Si(100)-(2×1):Br with one Br per dimer Si atom, one impact of a neutral 25 eV Kr atom, incident along the normal, aimed at a point 0.1 Å from the highest Si atom, on a line that passes 0.77 Å from Br 2.1 Å above the top and 0.10 Å from Si at the top, slab at 0 K, depths below the host's highest atom, negative above it by r2SCAN molecular dynamics (remark: one trajectory, not a mean) → E<sub>kin</sub> of the slab at 592.5 fs 5.67 eV, E<sub>kin</sub> of the slab at 634.5 fs 3.66 eV